Simulation summary

With PBEsol on r2SCAN geometries, we obtain for Ga on Ti's site in amorphous TiN (mean over sites) (remark: not checked against measurements; a learned potential made the glass; sites were chosen for an easy hop of the host's atom) a dopant–vacancy pair binding energy, adjacent Ti vacancy, positive if attractive of 0.19 eV, a ΔE‡ for the hop into a neighboring Ti vacancy of 0.34 eV and an activation energy of the vacancy hop relative to that of Ti itself (difference in barriers minus vacancy binding) of -1.24 eV.
With r2SCAN, we obtain for yttrium in place of an titanium atom in amorphous Ti47N33O20 (averaged over sites) (remark: not checked against measurements; a learned potential made the glass; sites were chosen for an easy hop of the host's atom) a dopant–vacancy pair binding energy, adjacent Ti vacancy, positive if attractive of 0.38 eV, a ΔE‡ for the hop into a neighboring Ti vacancy of 0.46 eV and an activation energy of the vacancy hop relative to that of Ti itself (difference in barriers minus vacancy binding) of -0.85 eV.